First-principles data

Q: What does r2SCAN+rVV10 give for La2IrTe in R3m?
A: The bulk modulus is 68 GPa.

Task: estimate the r2SCAN+rVV10 result for BaGeTe2 in C2/c.
Answer: bulk modulus 26 GPa